First-principles data

rev-vdW-DF2 predicts that Al(CH3)3I on η2-CuAl(001), Al/Cu termination, axes chosen so that b < c < a (remark: this method missed its lab check) has a formation energy relative to Al(s), CH4(g), HI(g) and H2(g) of -0.71 eV.

r2SCAN gives a near-interface V_C for SiO2 on polar-face 4H-SiC (model 3) (3.2 Å into the 4H-SiC from interface 2, the C face, (000-1), of 4H-SiC against SiO2, at a site bonded to 4 Si, Fermi level at the VBM of 4H-SiC, against graphite) (remark: one site in one model; includes a wider rearrangement of the stack; involves a charge that breaks a bond of the interface's own; not checked against measurements) a formation energy of the defect with charge q = 0 of 4.32 eV.

HISS gives a germanium vacancy close to the interface between SiO2 and Si0.5Ge0.5(001) strained to the Si lattice constant (6.4 Å into Si0.5Ge0.5 from interface 1, 2 Ge/2 Si-bonded site, EF at VBM(Si0.5Ge0.5), Ge reservoir) (remark: one site in one model; the defect moves or rebonds away from this site; not checked against measurements) a formation energy of the defect with charge q = -4 of 8.08 eV.

rev-vdW-DF2 predicts that adsorbed CH3CNCH3 on Al-terminated NiAl(100) (remark: this method missed its lab check) has an E_form (ref. CH4(g), NH3(g), H2(g)) of 1.33 eV.

r2SCAN+rVV10//rev-vdW-DF2 gives CH3O adsorbed on Ru(10-15) precovered with 1.2 chd per nm² (1.69 nm² cell, chd: 1,3-cyclohexadiene) (remark: the same calculation in rev-vdW-DF2 missed its lab check on clean surfaces) an E_form (ref. CH4(g), H2O(g), H2(g)) of 0.09 eV.

HISS gives H interstitial near the amorphous Al2O3/amorphous Si3N4 interface (2.3 Å from interface 2 in a-Si3N4, bonded to 1 N for q = +1 and to 1 Al + 1 Si for q = -1, EF at the VBM of a-Si3N4, relative to H2 molecules) (remark: one site in one model; its depth differs with its charge; not checked against measurements) a formation energy of the defect with charge q = -1 of 2.44 eV.

r2SCAN+rVV10//rev-vdW-DF2 predicts that SiH3SiH2/Si-terminated Mo3Si(110) with an O precoverage of 5.9 nm⁻² (in-plane cell area 1.35 nm²) (remark: the same calculation in rev-vdW-DF2 missed its lab check on clean surfaces; the layer rearranges into a higher form than its reference, and a lower one may exist; an adsorbate has partly split) has a formation energy with SiH4(g) and H2(g) as reference states of -1.93 eV and an adsorption energy difference from the bare surface (positive if weaker) of 0.15 eV.

HISS predicts that oxygen vacancy near the a-La2O3/a-HfO2 interface (0.4 Å from interface 2 in a-HfO2, coordinated by 3 Hf and 1 La, EF at the a-La2O3 VBM, chemical potential referenced to O2 molecules) (remark: one site in one model; not checked against measurements) has a formation energy of the defect with charge q = 0 of 6.80 eV and a formation energy of the defect with charge q = -1 of 11.56 eV.

optB88-vdW//rev-vdW-DF2 gives atomic Ni adsorbed on Si-terminated NiSi2(111) precovered with 7.8 Si per nm² (1.15 nm² cell) (remark: the same calculation in rev-vdW-DF2 missed its lab check on clean surfaces) a formation energy with solid elemental Ni as reference of -0.27 eV and an adsorption energy difference from the bare surface (positive if weaker) of -0.04 eV.

HSE06 predicts that O interstitial in amorphous In-Ga-Zn-O (In:Ga:Zn = 2:1:2) (at a site where it rests at charge 0 as a peroxide ion, with O bonded to Ga at 1.97 Å, In at 2.24 Å, and O bonded to Zn at 1.98 Å, Zn at 2.00 Å, Zn at 2.43 Å, Fermi level at the conduction band minimum, against ½O2) (remark: a learned potential made the glass; not checked against measurements, and a related check on crystals missed; one site in one model; includes a lasting rearrangement of the glass) has a formation energy at charge 0 of 0.80 eV.

RPBE//rev-vdW-DF2 gives Ir(cyclo[CCHCHCHCH]) adsorbed on Al/Ir-terminated IrAl(110) precovered with 4.9 AlCl per nm² (in-plane cell area 1.02 nm²) (remark: the same calculation in rev-vdW-DF2 missed its lab check on clean surfaces; the layer rearranges into a higher form than its reference, and a lower one may exist; an adsorbed state may be short-lived) a formation energy, ΔE_form, using solid Ir, CH4 gas and H2 gas as references of 6.99 eV and an adsorption energy difference from the bare surface (positive if weaker) of -0.45 eV.

r2SCAN+rVV10//rev-vdW-DF2 gives SiH2CH3/C54-TiSi2(111) (Si-terminated, Si precoverage 8.8 nm⁻²) (in-plane cell area 1.36 nm²) (remark: the same calculation in rev-vdW-DF2 missed its lab check on clean surfaces) an E_form (ref. CH4(g), SiH4(g), H2(g)) of -0.50 eV and an adsorption energy difference from the bare surface (positive if weaker) of -0.20 eV.